crystal & system & method & remark & result \\
\hline
gaseous SiH3N(C(CH3)(NCH3))(CH3) & - & PBE0-D3(BJ) & - & shortest Si-H distance 1.480 Å; longest Si-H distance 1.50 Å \\
gaseous SiH3(OEt) & - & PBE0-D3(BJ) & - & shortest Si-H distance (centre to ligand) 1.479 Å; longest Si-H distance (centre to ligand) 1.489 Å; Si-O distance (centre to ligand) 1.642 Å; intrinsic atomic orbital charge on the central Si 0.91 e; Bader charge on the central Si 2.86 e \\
gaseous SiH3I⁻ & doublet, anion of: iodosilane & ωB97X-D3(BJ) & - & shortest Si-H distance (center to ligand) 1.499 Å; longest Si-H distance (center to ligand) 1.532 Å; Si-I distance 2.977 Å; smallest H-Si-H angle 102 degrees; largest H-Si-H angle 106 degrees; smallest H-Si-I angle 94 degrees \\
gaseous SiH3(NHiPr) & - & PBE0-D3(BJ) & - & shortest Si-H distance (centre to ligand) 1.485 Å; longest Si-H distance (centre to ligand) 1.495 Å; Si-N distance (centre to ligand) 1.714 Å; intrinsic atomic orbital charge on the central Si 0.79 e; Bader charge on the central Si 2.83 e \\
gaseous SiH3(OiPr) & - & PBE0-D3(BJ) & - & shortest Si-H distance (centre to ligand) 1.480 Å; longest Si-H distance (centre to ligand) 1.490 Å; Si-O distance (centre to ligand) 1.640 Å; intrinsic atomic orbital charge on the central Si 0.90 e; Bader charge on the central Si 2.87 e \\
gaseous SiH3(iPr-amd)⁺ & doublet, rearranged, cation of: (N,N'-diisopropylacetamidinato)silane & ωB97X-D3(BJ) & - & shortest Si-H distance 1.477 Å; shortest Si-N distance 1.795 Å \\
gaseous SiH3(iPr-amd) & name: (N,N'-diisopropylacetamidinato)silane & ωB97X-D3(BJ) & - & shortest Si-H distance (center to ligand) 1.481 Å; longest Si-H distance (center to ligand) 1.494 Å; shortest Si-N distance (center to ligand) 1.766 Å; longest Si-N distance (center to ligand) 2.531 Å; smallest H-Si-H angle 106 degrees; largest H-Si-H angle 112 degrees \\
gaseous SiH3(OH)⁺ & doublet, cation of: silanol & ωB97X-D3(BJ) & - & shortest Si-H distance (center to ligand) 1.457 Å; longest Si-H distance (center to ligand) 1.579 Å; Si-O distance 1.578 Å; smallest H-Si-H angle 64 degrees; largest H-Si-H angle 118 degrees; smallest H-Si-O angle 115 degrees \\
gaseous SiH3(OCH2CF3)⁺ & doublet, in loosely held pieces, cation of: (2,2,2-trifluoroethoxy)silane & ωB97X-D3(BJ) & - & shortest Si-H distance 1.462 Å; Si-O distance 1.685 Å \\
gaseous SiH3(OPh)⁻ & doublet, anion of: (phenoxy)silane & ωB97X-D3(BJ) & the ion is at best metastable & shortest Si-H distance (center to ligand) 1.510 Å; longest Si-H distance (center to ligand) 1.578 Å; Si-O distance 1.882 Å; smallest H-Si-H angle 96 degrees; largest H-Si-H angle 108 degrees; smallest H-Si-O angle 89 degrees \\
gaseous SiH3(NMe2) & - & PBE0-D3(BJ) & - & shortest Si-H distance (centre to ligand) 1.485 Å; longest Si-H distance (centre to ligand) 1.497 Å; Si-N distance (centre to ligand) 1.717 Å; intrinsic atomic orbital charge on the central Si 0.79 e; Bader charge on the central Si 2.82 e \\
gaseous SiH2(NHMe2)⁻ & doublet, in loosely held pieces, anion of: (dimethylamine)dihydridosilicon & ωB97X-D3(BJ) & the ion is at best metastable & shortest Si-H distance 1.541 Å; Si-N distance 3.672 Å \\